Simulation summary

1. rhombohedral lithium metaniobate (R3c), magnesium interstitial defect: DFT-HSE06 (remark: the guest may have taken a host atom's site) distance from the Mg atom to its nearest neighbour, O (charge +2) 2.04 Å, distance from the Mg atom to its nearest neighbour, O (charge +1) 2.04 Å
2. monoclinic ZrO2 (P21/c), interstitial Mg: DFT-HSE06 distance from the Mg atom to its nearest neighbour, O (charge +2) 1.90 Å, distance from the Mg atom to its nearest neighbour, O (charge +1) 1.92 Å, distance from the Mg atom to its nearest neighbour, O (charge 0) 1.93 Å